r2SCAN+rVV10 predicts that C6H10N4O4 (P-1) has an energy separation between the two highest valence bands of 0.20 eV.
r2SCAN predicts that WRh3Ga2 (P4/mmm) (remark: metallic, and in good metals electrons carry most of the heat) has a bulk modulus divided by modulus of rigidity of 2.39, a compressional wave velocity of 5.50 km/s, a shear sound velocity of 2.85 km/s, a Debye velocity of 3.19 km/s, a Debye temperature θD of 395 K and a minimum lattice thermal conductivity of 1.1 W/(m K).
HSE06 gives RbGaUBr6 (P-31c) a largest absolute integrated magnetization in any U atomic sphere of 1.95 μB.
r2SCAN+U gives YCrIrO6 (P-31c) an EFG tensor eigenvalue Vzz for O of 5.99 ×10²¹ V/m², an asymmetry parameter η of the O EFG tensor of 0.36, an unsigned quadrupole coupling constant (QCC) of O of 3.71 MHz and a maximum oxygen nuclear quadrupole resonance (NQR) frequency of 1.09 MHz.
r2SCAN gives Ca2MgAu3 (P-3m1) a free-carrier plasma frequency of 4.84 eV, a r.m.s. Fermi speed of 6.13 ×10⁵ m/s, a ρ·λ of 14.6 ×10⁻¹⁶ Ω m², a lowest free-carrier plasma energy of 4.82 eV, a plasma frequency along the direction where it is highest of 4.88 eV and a ρλ along the most favorable axis of 14.1 ×10⁻¹⁶ Ω m².
r2SCAN predicts that YRhAl5 (P4/mmm) has a free-carrier plasma frequency of 4.93 eV, a r.m.s. Fermi speed of 7.98 ×10⁵ m/s, a ρ·λ of 16.9 ×10⁻¹⁶ Ω m², a lowest free-carrier plasma energy of 3.77 eV, a plasma frequency along the direction where it is highest of 5.41 eV and a ρλ along the most favorable axis of 14.2 ×10⁻¹⁶ Ω m².
r2SCAN gives Zr2Ni2In (P4/mbm) a reflectance trough wavelength of 480 nm and a reflectivity at the bottom of the spectral dip of 50 %.
r2SCAN shifted to the HSE06 gap predicts that FrRb3Au4 (R-3m) has a calculated absorption edge offset above Eg of 1.35 eV, an E_onset (direct absorption, α = 10/μm) of 2.11 eV, a linear absorption coefficient (direct transitions, 589 nm) of 9.8 per μm and an ideal PCE at 0.5 μm absorber thickness (direct transitions only) of 3.9 %.